DFT results

monoclinic O2Zr (space group P21/c, No. 14), Sc–H complex (Sc(Zr)–H(i)), most stable geometry for each charge state by HSE (remark: the pair may not be bound; it may have changed its form; not checked against measurements) => (0/-2) charge transition level above the VBM at -2% biaxial strain in the (001) plane 4.389 eV